* CaMnBi2 [P4/nmm]: r2SCAN+rVV10 dNN(Mn–Bi) 2.85 angstrom, minimum Bi–Bi interatomic distance 3.16 angstrom, dNN(Ca–Bi) 3.39 angstrom
* TbWB4 [Pbam]: r2SCAN atomic volume 11 A^3/atom